| crystal | space group | system | theory | remark | result |
|---|---|---|---|---|---|
| wurtzite zinc(II) oxide | - | Ag-Si pair ($\mathrm{Ag_{Zn}}$–$\mathrm{Si_{Zn}}$), charge +1, C1 symmetry, local vibrational mode: the 3rd highest of 5 | DFT-r2SCAN | its lab check passed, but had no case like this | Δω$_{harm}$ (²⁸Si→³⁰Si at defect Si) -12.0 cm-1; harmonic wavenumber shift Δν for ¹⁸O-for-¹⁶O substitution at one oxygen atom 1.67 Å from the defect's silicon -9.7 cm-1 |
| monoclinic HfO2 | P21/c | Mg on Hf's site next to W on Hf's site, charge 0, atom: Mg with 7 O at 2.04 to 2.38 Å, part of the defect | r²SCAN ΔSCF | such values missed their lab check, which had only other elements; the frozen core may make Mg's shifts 10 to 20% too large | Mg 2p core-level binding energy shift relative to substitutional Mg on the Hf site in charge state -2 0.62 eV; initial-state Mg 2p binding-energy shift with respect to the Mg_Hf defect with charge -2 0.62 eV; final-state relaxation contribution to the Mg 2p BE shift (reference: Mg on the Hf sublattice at charge -2) 0.00 eV |
| amorphous Ga$_{2}$O$_{3}$ (a-Ga$_{2}$O$_{3}$) | - | Ga atom (neighbours O at 1.89, 1.92, 1.93 and 2.17 Å; H at 1.59 Å; nearest metal Ga at 2.93 Å; 1.59 Å from the defect) at an O vacancy holding one H (charge -1; as H on metal; the missing O was bonded to 3 Ga; nearest metals Ga at 1.4 Å, Ga at 1.5 Å, Ga at 2.6 Å, Ga at 2.8 Å and Ga at 3.4 Å) | LAK on r²SCAN geometries | such values missed their lab check; a learned potential made the glass; the structure isn't a minimum in HSE06; metals trap two of the electrons | C_Q (e²qQ/h) of ⁷¹Ga 39.3 MHz; asymmetry parameter η of the electric field gradient tensor 0.79 |
| oxygen vacancy with N added, close to the interface between Al$_{2}$O$_{3}$ and Ga-terminated GaAs(001) | - | 0.1 Å into the amorphous Al2O3 from interface 1, the upper cation-terminated (001) face of GaAs against Al2O3 | DFT-r2SCAN | one site in one model; includes a wider rearrangement of the stack; not checked against measurements | binding energy of N relative to a free N atom (positive if bound), charge state 0 before and after binding 5.32 eV |